Y₃Rh₆Si₅ (space group Pmmn) by DFT-r2SCAN → mean Bader basin volume (Y) 14.5 Å³, mean Bader basin volume (Rh) 19.6 Å³, mean Bader basin volume (Si) 14.7 Å³
Sc4MgRh2Ga (space group R-3m) by DFT-r2SCAN → mean Bader basin volume (Sc) 11.7 Å³, mean Bader basin volume (Mg) 7.4 Å³, mean Bader basin volume (Rh) 34.2 Å³, mean Bader basin volume (Ga) 23.7 Å³
Tl₃Ca₂PaS₆ (space group C2/m) by r2SCAN+rVV10 → mean Bader basin volume (Tl) 29.8 Å³, mean Bader basin volume (Ca) 13.4 Å³, mean Bader basin volume (Pa) 18.6 Å³, mean Bader basin volume (S) 30.0 Å³
YFeBC (space group P4/nmm) by DFT-r2SCAN → mean Bader basin volume (Y) 13.1 Å³, mean Bader basin volume (Fe) 12.7 Å³, mean Bader basin volume (B) 8.1 Å³, mean Bader basin volume (C) 16.2 Å³
Pd₃Cu₂Au₃ (space group Pmmm) by DFT-r2SCAN → mean Bader basin volume (Pd) 15.3 Å³, mean Bader basin volume (Cu) 11.2 Å³, mean Bader basin volume (Au) 17.5 Å³
Ba3Zn4 (space group Cmcm) by DFT-r2SCAN → mean Bader basin volume (Ba) 33.1 Å³, mean Bader basin volume (Zn) 29.3 Å³
Ca3PdGa3Si2 (space group P-62m) by DFT-r2SCAN → mean Bader basin volume (Ca) 13.4 Å³, mean Bader basin volume (Pd) 24.0 Å³, mean Bader basin volume (Ga) 19.6 Å³, mean Bader basin volume (Si) 27.6 Å³
C₁₀H₁₆Br₂N₂Ni (space group P-1) by r2SCAN+rVV10 → mean Bader basin volume (N) 10.9 Å³, mean Bader basin volume (H) 6.5 Å³, mean Bader basin volume (Ni) 11.2 Å³, mean Bader basin volume (C) 9.3 Å³, mean Bader basin volume (Br) 36.9 Å³